Computed values

SrSO3 (P21/m) by r²SCAN+D4 (remark: doubtful: it includes the strain energy of another functional's geometry) -> E_form -2.46 eV atom⁻¹ [experiment: SrSO3 (phase not stated): formation enthalpy -1177 kJ/mol (298 K)]
Au2Ga2Sn (P63/mmc) by DFT-PBEsol -> E_form -0.24 eV atom⁻¹
Ru6Cu2IrCo6 (#8) by DFT-PBEsol (remark: not the ground state) -> E_form 0.21 eV atom⁻¹
Cs2MoOF5 (I4mm) by DFT-PBEsol -> E_form -2.69 eV atom⁻¹
IrNiO4 (#109) by DFT-r2SCAN (remark: doubtful) -> E_form -0.96 eV atom⁻¹
CdInSbS (R3m) by DFT (LDA) (remark: doubtful: it includes the strain energy of another functional's geometry) -> E_form -0.30 eV atom⁻¹
Ca6HfS8 (#225) by WC (remark: doubtful: it includes the strain energy of another functional's geometry) -> E_form -2.12 eV atom⁻¹
ordered CuTe0.25Se0.25S0.5 (#1) by DFT-HSE06 (remark: doubtful: it includes the strain energy of another functional's geometry) -> E_form -0.12 eV atom⁻¹
Mg2Pd5Ag2Au3 (#12) by vdW-DF-C09 (remark: doubtful: it includes the strain energy of another functional's geometry) -> E_form -0.34 eV atom⁻¹
Hf6CuAs2 (#189) by DFT-PBEsol -> E_form -0.62 eV atom⁻¹
GaSnBi (#107) by PET-OMat-S (machine-learned potential) -> E_form 0.09 eV atom⁻¹
LaYCu4O8 (I-4) by optPBE-vdW (remark: doubtful: it includes the strain energy of another functional's geometry) -> E_form -1.87 eV atom⁻¹
BaPbHgO2Br2 (#8) by DFT-PBEsol -> E_form -1.53 eV atom⁻¹
SrRhBi (#11) by PET-OMat-S (machine-learned potential) -> E_form -0.47 eV atom⁻¹
Ta5MoN6 (#174) by TM (remark: doubtful: it includes the strain energy of another functional's geometry) -> E_form -1.06 eV atom⁻¹
Cu2ZnSiS3Te (#9) by vdW-DF (remark: doubtful: it includes the strain energy of another functional's geometry) -> E_form -0.41 eV atom⁻¹